## Sr2HfTiO6 (I4/m)
PBE0 results
remark: doubtful: it includes the strain energy of another functional's geometry
enthalpy of mixing ΔH_mix from the I4/mcm end members SrTiO₃ and SrHfO₃: 7.790 meV atom⁻¹